[r²SCAN] amorphous gallium zinc oxide with an atomic Ga:Zn ratio of 1:1, O atom (bonded to 3 Zn at 1.84 to 1.91 Å), defect-free, quenched sample 2 (remark: such values missed their lab check; a learned potential made the glass): ¹⁷O quadrupole coupling constant (C_Q) = 4.97 MHz, electric field gradient asymmetry parameter = 0.08
[HSE06] As1 Ga1, antisite As on the Ga sublattice, charge +1, spin 1/2, about Td symmetry, nucleus: Ga with 4 As at 2.45 to 2.46 Å, 4.7 Å from the atom with the most spin, mean of 6 alike: Voronoi atomic spin population ρ = 0.000 electrons
[r2SCAN+rVV10//rev-vdW-DF2] the reaction chain-C6* → CCCC* + C2* on Al-terminated γ-TiAl(110), chain-C6: a chain of bare carbon atoms (remark: not checked against measurements; the slab's lower magnetic state isn't used): ΔE_rxn (species adsorbed separately) = 0.62 eV
[rev-vdW-DF2] iodine adatom on the (111) surface of nickel (remark: this method missed its lab check on binding energies): adsorption free energy in the harmonic approximation at 200 °C and 10 Pa = -2.19 eV, adsorption free energy in the harmonic approximation at 300 °C and 10 Pa = -1.99 eV, adsorption free energy in the harmonic approximation at 400 °C and 10 Pa = -1.78 eV
[r2SCAN ΔSCF] amorphous In-Ga-Zn oxide (In:Ga:Zn = 3:1:2), O atom (neighbours Zn at 1.93 Å (which has 4 O), Zn at 2.11 Å (4 O), In at 2.18 Å (5 O), In at 2.33 Å (5 O); 2.49 Å from the defect) at an O vacancy (charge +2; the missing O was bonded to 1 In and 3 Zn; nearest metals Zn at 2.2 Å, In at 2.3 Å, Zn at 2.5 Å, Zn at 2.5 Å and Zn at 3.4 Å) (remark: not checked against measurements; a learned potential made the glass; without the cell's charged background, about 0.2 eV higher per unit of positive charge): O 1s BE shift vs. mean O BE of the defect-free film = 0.19 eV
[r2SCAN+rVV10//rev-vdW-DF2] the reaction Al(CH3)BrCl* → Al(CH3)Cl* + Br* on Al-terminated Al3Ta(110) (remark: the same calculation in rev-vdW-DF2 missed its lab check): activation barrier relative to the adsorbed reactant = 0.50 eV, ETS relative to the gas-phase reactant = -1.69 eV
[r²SCAN] β-Si3N4 [P63/m], Ta on Si's site, net spin 0 μB at charge +1 and 1 μB at charge 0 (remark: such values missed their lab check): Franck–Condon shift dFC in charge state +1, from the geometry of charge state 0 = 0.76 eV, HR factor, q = +1, starting at the q = 0 geometry = 16, effective vibrational quantum ħΩ at charge +1 along the generalized coordinate Q between charge states +1 and 0 = 37 meV, Franck–Condon shift dFC in charge state 0, from the geometry of charge state +1 = 0.71 eV, HR factor, q = 0, starting at the q = +1 geometry = 16, effective vibrational quantum ħΩ at charge 0 along the generalized coordinate Q between charge states +1 and 0 = 35 meV
[rev-vdW-DF2] MoOCl3(ads) → MoCl3(ads) + O(ads) on hexagonal MoSi2(10-11) (Si termination) (remark: this method missed its lab check; the surface itself rearranges): activation barrier relative to the adsorbed reactant = 0.80 eV, ETS relative to the gas-phase reactant = -2.35 eV
[PBEsol] a single Mo adatom on Rh(111) under 1.5% of biaxial compression: closest Rh separation at the energetically most favourable adsorption site = 2.28 Å, height above the topmost atom of the clean surface at the most stable adsorption site = 1.71 Å, Bader charge in the most favourable adsorption site = 0.71 e, adatom spin moment magnitude (Hirshfeld) at the preferred adsorption site = 0.00 μB, ΔE(hcp − fcc) = -0.164 eV
[DD-PBE0 on r2SCAN+rVV10 geometries] Er-substituted rutile TiO2 with interstitial hydrogen (8-f.u. supercell, 1 Er_Ti, 1 H_i), lowest arrangement found, stress-free, space group P1 (remark: not checked against measurements; 4f levels left out): calculated Eg = 3.59 eV
[ωB97M-V/C-PCM//B3LYP-D4] the aqueous cleavage of the Al-Sb bond of Al(OH)2(H2O)-SbH2 (a cluster model of AlSb) by OH⁻, 3 further explicit waters, etchant at 1 mol/L, hydrolysis (remark: this method missed its lab check; the change with temperature is unreliable; the metal has fewer neighbors than in many solids, so may react far more easily than its film; the metal may hold too few waters; ωB97M-V's barriers on metals are below measured ones): log10(k_Eyring/s⁻¹) per bond at 80 °C with 1 mol/L etchant = 11.1
[rev-vdW-DF2] hydroxylated m-HfO2(-111) with 2.3 terminal and 2.3 bridging OH groups per nm², band of the O-H stretch of hydrogen-bonded OH bonded to two Hf (the lower in wavenumber of 2 such; one mode per cell) at the reacting site before the step (O)2HfCl2* + H2O → (O)2HfCl(OH)* + HCl (earlier: HfCl4 binds at O-H and loses Cl as HCl, then the grafted group loses Cl as HCl to another O-H), 1.3 nm² cell (remark: not checked against measurements): per-cell infrared absorption intensity for light polarized normal to the surface = 25 km/mol
[r²SCAN] low-density non-crystalline InGaZnO4 (mass density 5.24 g/cm³), O atom (neighbours Zn at 1.98 Å (which has 4 O), Zn at 2.04 Å (4 O), In at 2.16 Å (4 O), In at 2.17 Å (5 O); 3.47 Å from the defect) at an O vacancy holding one H (charge -1; as H on metal; the missing O was bonded to 1 In, 1 Ga and 1 Zn; nearest metals Ga at 1.7 Å, Zn at 1.9 Å, Zn at 2.9 Å, In at 3.2 Å and In at 3.6 Å) (remark: such values missed their lab check; a learned potential made the glass; it may ionize in a larger cell; metals trap two of the electrons, and in HSE06 such forms are almost never as stable as charge +1): ¹⁷O quadrupole coupling constant (C_Q) = 2.65 MHz, electric field gradient asymmetry parameter = 0.68
[r²SCAN] tetragonal BaTiO3, Ba-site Ni (remark: the perfect host is probably unstable at 0 K; this charge state isn't settled): Q_Bader(Ni), q = 0 = 1.02 e
[r2SCAN-D4//PBE0-D3(BJ)] gaseous WO (remark: spin-orbit coupling is treated only roughly; a ground state's spin is unsure): triplet → BS singlet spin-state energy ΔE = -4.6 kJ mol⁻¹
[r²SCAN] polar o-Hf0.5Zr0.5O2 with 12.5% of the cations replaced by Lu and 3.12% of the O sites left vacant as compensation, stress-free, one quasi-random Hf14Zr14Lu4O62 cell (remark: not checked against measurements): polycrystalline bulk modulus in the Hill approximation = 205 GPa, shear modulus (Voigt–Reuss–Hill average) = 91 GPa